DFT results

Compound	Space group	Functional	Remark	Hole eff. mass (directional harmonic avg.) [m_e]
Be3MgSeTe3	R3m, no. 160	r2SCAN	-	0.450
Ag2LaYSe4	P2/m, no. 10	r2SCAN+D3(BJ)	doubtful	0.532